Simulation summary

Within HSE, Al vacancy with 3 added H atoms near the amorphous Al2O3/amorphous InGaZnO4 interface (1.8 Å from interface 1 on the amorphous Al2O3 side) (remark: one site in one model; includes a wider rearrangement of the stack; not checked against measurements) is found to have a binding energy against dissociation into 3 free H atoms (positive = bound), at EF = EV + Eg/2 of amorphous InGaZnO4 of 14.81 eV and an E_bind(3 H) referenced to free atoms, positive for binding, at EF = EC of a-InGaZnO4 of 10.87 eV.
Within HISS, a near-interface Si vacancy bearing 3 H atoms in the Si3N4/Si(001) stack (1.2 Å on the silicon side of interface no. 1) (remark: one site in one model; includes a wider rearrangement of the stack; its rebonding leaves an atom further out short of a bond; not checked against measurements) is found to have a binding energy against dissociation into 3 free H atoms (positive = bound), with charge 0 conserved of 8.78 eV.